Computed values

interstitial S atom beneath the Ta(110) surface, 1.6 S atoms/nm², most stable site 2.15 to 4.3 Å deep by rev-vdW-DF2 => Δz of S from the topmost clean-surface atoms (positive outward) -3.34 Å, S–Ta nearest-neighbour distance 2.25 Å, Bader charge of the sulfur atom -1.50 e
the transition state for diffusion of S into the Ti(0001) surface, 1.9 S atoms/nm², between its most stable site up to 2.15 Å deep and that 2.15 to 4.3 Å deep by rev-vdW-DF2 (remark: magnetic, but relaxed without spin) => Δz of S from the topmost clean-surface atoms (positive outward) -2.16 Å, S–Ti nearest-neighbour distance 2.26 Å, Bader charge of the sulfur atom -1.62 e
surface-bound atomic sulfur on palladium (100), 1.6 S atoms/nm², most stable site by rev-vdW-DF2 => Δz of S from the topmost clean-surface atoms (positive outward) 1.24 Å, S–Pd nearest-neighbour distance 2.31 Å, Bader charge of the sulfur atom -0.16 e
interstitial sulfur just below the aluminum-terminated (110) surface of Al₃Ti, 1.4 S atoms/nm², most stable site 2.15 to 5 Å deep by rev-vdW-DF2 (remark: metastable, as a structure with a displaced host atom lies over 1 eV lower) => Δz of S from the topmost clean-surface atoms (positive outward) -5.19 Å, S–Ti nearest-neighbour distance 2.19 Å, S–Al nearest-neighbour distance 2.27 Å, Bader charge of the sulfur atom -2.12 e
the transition state for diffusion of S into the Si/Ti-terminated Ti5Si3(0001) surface, 2.1 S atoms/nm², between its most stable site on the surface and that up to 2.15 Å deep by rev-vdW-DF2 => Δz of S from the topmost clean-surface atoms (positive outward) 0.10 Å, S–Ti nearest-neighbour distance 2.15 Å, S–Si nearest-neighbour distance 2.51 Å, Bader charge of the sulfur atom -1.22 e
the transition state for diffusion of S into the stepped Ru(10-15) surface, 1.0 S atoms/nm², between its most stable site on the surface and that up to 2.15 Å deep by rev-vdW-DF2 (remark: the saddle leads to a state with a displaced host atom) => Δz of S from the topmost clean-surface atoms (positive outward) -0.92 Å, S–Ru nearest-neighbour distance 2.15 Å, Bader charge of the sulfur atom -0.39 e